Formula, Symmetry, Theory, Result
Rb2Li2ThS4, C2/m, r2SCAN+rVV10, occupied S 3p band centre relative to the VBM -1.13 eV
Hg3SiS2F6, P-3m1, r2SCAN+rVV10 shifted to the HSE06 gap, "photon energy hν at the 1 per micron onset of direct absorption 4.89 eV; calculated offset of the absorption onset above the band gap 0.50 eV; photon energy hν at the 10 per micron onset of direct absorption 5.28 eV; linear absorption coefficient (direct transitions, 589 nm) 0.00 per μm; ideal solar cell efficiency for a 0.5 μm thick absorber with direct absorption only 0.0 %"